Compound & Space group & Theory & Lattice constant a [Å] & Density [g/cm³] & Mean distance to the nearest neighbour [Å] & Shortest distance between two atoms [Å] & experiment \\
\hline
galena (lead sulphide) & #225 & DFT-r2SCAN & 5.974 & 7.453 & 2.987 & 2.987 & a = 5.94 Å (300 K), density 7.4 g/cm³ (galena) \\